compound & space group & system & method & remark & result \\
\hline
V_O near the SiO2/GaN(1-100) interface & - & 4.3 Å into the amorphous SiO2 from interface 2, at a site bonded to 2 Si & r²SCAN & one site in one model; not converged with the cell's size; the same calculation in HSE06 missed its lab check & effective correlation energy U_eff at charge state +1 -0.72 eV \\
PtAl & P213 & substitutional C (C_Al) in the off-centre configuration & r²SCAN & - & relaxation volume in a 216-site supercell 0.8 Å3; separation between the defect atom and its nearest Pt neighbour 2.00 angstrom; displacement of the C defect atom from its site center 1.12 angstrom; Bader net charge of the carbon atom forming the defect -0.67 e \\
amorphous mixed oxide of indium, gallium and zinc in the atomic proportions 2:1:1 & - & O atom (bonded to 1 In and 2 Ga at 1.85 to 2.14 Å), defect-free, quenched sample 6 & r2SCAN with semicore states & such values missed their lab check; a learned potential made the glass & ¹⁷O quadrupole coupling C_Q (eQV_zz/h) 5.01 MHz \\
the gas-phase reaction TaCl4(OH) → TaCl4 + OH & - & - & PBE0-D3(BJ) & not checked against measurements & reaction enthalpy for bond cleavage at 298 K 410.6 kJ/mol; ΔS_rxn at 298 K and 1 bar 155 J/(mol K) \\
tetragonal (P42/nmc) ZrO2 with Ca on 3.12% of the cation sites and compensating vacancies on 1.56% of the O sites & - & clamped to the polar phase's (001) plane at -3% biaxial strain, in its own lowest orientation, one quasi-random Zr31CaO63 cell & r2SCAN+rVV10 & - & mean atomic charge of Ca from Bader analysis 1.57 e; mean atomic charge of Zr from Bader analysis 2.69 e; mean atomic charge of O from Bader analysis -1.35 e \\
OH-terminated amorphous Al2O3 (7.2 OH nm⁻²) & - & reaction Mo(cht)(CO)3 → Mo(cht)(CO)2* + CO (Mo(cht)(CO)3 = tricarbonyl(cycloheptatriene)molybdenum) at a full inhibitor layer of (dimethylamino)trimethylsilane (bound by SiMe3(NMe2) + H* → SiC3H9* + C2H7N; 2.7 per nm²), 1.11 nm² cell & r2SCAN+rVV10 & not checked against measurements; a spectator ligand has slipped on or left its metal; one patch of a glass that a learned potential made; the slab has a lower form & ETS relative to the separated reactants 1.54 eV; ETS − EIS, with the adsorbed state as initial state (IS) 2.37 eV; transition-state destabilization by the inhibitor (positive if raised), inhibited minus uninhibited surface at their respective best sites 1.35 eV; reaction energy to the adsorbed products, relative to the separated reactants 1.21 eV; overall energy change of reaction from isolated reactants to isolated products 1.22 eV \\
O-deficient site (V_O) with added H close to the a-SiO2/a-InGaZnO4 interface & - & 5.6 Å into the amorphous SiO2 from interface 1 & r²SCAN & one site in one model; the passivant doesn't stay bonded at the defect; an unsure charge correction; its depth differs with its charge; the same calculation in HSE06 missed its lab check & E(+3/+1) − EV, with EV of amorphous InGaZnO4 1.32 eV \\
ordered Hf0.5Zr0.5O2 & Cmmm & Ti interstitial (Ti_i) & G0W0 from r2SCAN + r2SCAN relaxation energies & a lower state may be missing; less sure for a partly filled d or f shell; a charge may not be stable; the host's gap may be too narrow; not converged with the cell's size; not checked against measurements & (+/0) charge transition level above the VBM 4.92 eV; (0/−) charge transition level above the VBM 4.93 eV \\
reaction Mo(CH3)Cl4* + H* → MoCl4* + CH4* on the Mo(321) surface & - & - & r2SCAN+rVV10//rev-vdW-DF2 & the same calculation in rev-vdW-DF2 missed its lab check; the barrier may be far too high, as the path may not begin at the reactant's lowest pose & activation barrier from reactants adsorbed at infinite separation 1.37 eV \\
dissociation step *CCCCC → *CCCC + *C on the (111) facet of NiSi terminated by both Ni and Si & - & - & rev-vdW-DF2 & this method missed its lab check; the surface itself rearranges & Ea from the adsorbed reactant 1.83 eV \\
clean Rh(111) surface & - & Al atom (bonded to H and 2 C, and to 3 Rh of the surface) of intact adsorbed AlHMe2, coverage 1.01 per nm² & PBEsol ΔSCF on r2SCAN+rVV10 geometries & not checked against measurements; at best metastable, as a reacted form is lower & core-level Al 2p3/2 binding-energy shift (relative to Al bonded to H and 2 C in gaseous AlHMe2, after adding the adsorbate-free surface's work function) -1.75 eV \\
reaction of HF with SiH3–GeH3 (model compound for SiGe) that cleaves the Si–Ge linkage in aqueous solution & - & 3 further explicit waters, etchant at 1 mol/L, associative path & ωB97M-V/SMD//B3LYP-D4 & this method missed its lab check; the change with temperature is unreliable; ωB97M-V's barriers for Ge and SiGe are far above those from measured etch rates & free energy of activation ΔG_act (80 °C, max. rise from reactants or any prior minimum) 92.2 kJ/mol; common logarithm of the transition-state theory (TST) rate per bond per second in 1 molar etchant at 80 °C -0.8 \\
zirconium (Zr) & P63/mmc & vacancy-assisted Si migration, on Zr's site, paired with a vacancy of Zr & r²SCAN & this method missed its lab check on differences between solutes & activation energy for diffusion including vacancy formation, thermal equilibrium vacancies 3.38 eV; extrinsic diffusion activation energy (fixed vacancy concentration) 1.09 eV \\
CH3C(C)CH2(ads) → CH3C(C)CH(ads) + H(ads) on CoAl(110) with mixed Al/Co termination & - & - & rev-vdW-DF2 & - & transition-state C–H bond length for the bond being broken 1.67 angstrom; TS imaginary mode frequency with a frozen slab (absolute value) 709 1/cm; q_Bader(ads) at the TS -1.90 e; ZPE correction to Ea,fwd -0.15 eV \\
a-In-Ga-O (cation ratio In:Ga = 1:1) & - & In atom (bonded to 6 O at 2.03 to 2.41 Å), defect-free, quenched sample 1 & LAK on r2SCAN geometries & such values missed their lab check, which had only other elements; a learned potential made the glass & ¹¹⁵In C_Q -296 MHz \\
amorphous In-Zn oxide (In:Zn = 1:5) & - & O atom (bonded to 2 In and 2 Zn; 2.96 Å from the defect) at interstitial H (charge +1; as a hydroxyl; nearest metals Zn at 2.4 Å, In at 2.8 Å, Zn at 2.8 Å, Zn at 2.8 Å and In at 2.9 Å) & r²SCAN & such values missed their lab check; a learned potential made the glass; includes a lasting rearrangement of the glass & ¹⁷O quadrupole coupling C_Q (eQV_zz/h) 1.24 MHz; EFG asymmetry parameter η 0.14 \\
a Si dangling bond (backed by three Si) with added F near the interface of nitrided SiO2 on Si(001) & - & 1.4 Å into the Si from interface 1 & r²SCAN & one site in one model; the site was built around H, so may be tight; a lower structure may be missing; not checked against measurements & binding energy referenced to interstitial fluorine 8.7 Å inside the silicon (positive when bound, Fermi level at the silicon valence band edge) 2.64 eV; binding energy Eb vs. F_i located 8.7 Å into the Si (EF at mid-gap of Si, positive = bound) 3.02 eV; binding energy relative to interstitial F at a depth of 8.7 Å in the Si (positive if bound) with the Fermi level at the Si conduction band minimum 2.84 eV \\
baddeleyite-type hafnium dioxide & - & Mg–vacancy defect pair (Mg_Hf–V_O), in its lowest form at each charge & DD-r2SCAN & a doubtful electronic state; its two charges lie on unlike sites or axes; not checked against measurements & (−/2−) charge transition level above the VBM 5.56 eV; shift per unit pressure of the (-1/-2) defect level measured from the valence band edge, ET − EV 7 meV/GPa; pressure coefficient of EC − ε(-1/-2) 1 meV/GPa \\
single In-for-Al substitution 4.3 Å under the mixed Al–Rh termination of RhAl(110) & - & - & RPBE on rescaled rev-vdW-DF2 geometries & the same calculation in rev-vdW-DF2 missed its lab check on pure metals & formation energy of substitutional In at the Al site relative to InH3(g) − 3/2 H2(g) and Al(s) 0.31 eV \\
amorphous Si3N4 film surface with NH2 and NH site densities of 4.3 and 4.3 nm⁻², respectively & - & reaction Mo(CO)6 → MoC6O6(NH2)* (in which the surface's Si-N bond parts, with what it took from the surface in brackets) at a full inhibitor layer of 2,2,6,6-tetramethyl-3,5-heptanedione (enol) (bound by Hthd + NH2* → C11H19O2* + NH3; 1.7 per nm²), 1.16 nm² cell, gas at 10 Pa & transition-state theory on rev-vdW-DF2//r2SCAN+rVV10 & not checked against measurements; from a constrained structure, not a true saddle; its edge-sharing tetrahedra may be unusually reactive; one patch of a glass that a learned potential made; the final products' energy is unknown; the slab has a lower form; with estimated vibrations & base-10 logarithm of the per-site net rate in s⁻¹ at 150 °C, assuming no competing reactions -53.1; base-10 logarithm of the per-site net rate in s⁻¹ at 250 °C, assuming no competing reactions -43.0; base-10 logarithm of the per-site net rate in s⁻¹ at 350 °C, assuming no competing reactions -36.2 \\
F absorbed interstitially just under the (110) surface of W & - & the most weakly bound atom of an adsorbed layer of 5.3 F atoms/nm² (3 per cell), with the others left on the surface, most stable site up to 2.15 Å deep & rev-vdW-DF2 & this method missed its lab check on pure metals & E − E(F on surface) 5.12 eV \\
interstitial O in amorphous In-Ga-Zn oxide (In:Ga:Zn = 5:1:3) & - & at a site where it rests at charge 0 as a peroxide ion, with O bonded to Ga at 1.92 Å, In at 2.46 Å, In at 2.61 Å, and O bonded to Zn at 2.11 Å, In at 2.15 Å, Fermi level at the conduction band minimum, against ½O2 & HSE06 (relaxed in HSE06) & a learned potential made the glass; not checked against measurements, and a related check on crystals missed; one site in one model & energy required to form the defect in charge state 0 0.98 eV; energy required to form the defect in charge state -1 0.39 eV; energy required to form the defect in charge state -2 -0.61 eV \\
Mo native oxide, modeled as a-MoO3 with 4.1 OH/nm² & - & reaction O-H* + Ru(tmm)(CO)3 → O-Ru(CO)3(tmm·H)* (Ru(tmm)(CO)3 = tricarbonyl(trimethylenemethane)ruthenium) at a full inhibitor layer of (dimethylamino)trimethylsilane (bound by SiMe3(NMe2) + H* → SiC3H9* + C2H7N; 2.7 per nm²), less one molecule per cell,, 1.46 nm² cell & HSE06-D3(BJ)//r2SCAN+rVV10 & not checked against measurements; one patch of a glass that a learned potential made & reaction energy to the adsorbed products, relative to the separated reactants -0.80 eV \\
rock-salt tantalum monocarbide & - & vacancy-mediated O diffusion on the C sublattice, path: the lowest for long-range travel & PBEsol & a rival form or path lies close; not checked against measurements & migration barrier at a hydrostatic volumetric strain of -1.5% 3.423 eV; migration barrier at a hydrostatic volumetric strain of +1.5% 3.066 eV; activation energy for migration in the most favorable orientation, (001) biaxial strain of -2% 3.325 eV; activation energy for migration in the most favorable orientation, (001) biaxial strain of +2% 2.651 eV; activation energy for migration in the most favorable orientation, uniaxially stressed along [100] to -1% strain 3.271 eV; activation energy for migration in the most favorable orientation, uniaxially stressed along [100] to +1% strain 3.072 eV \\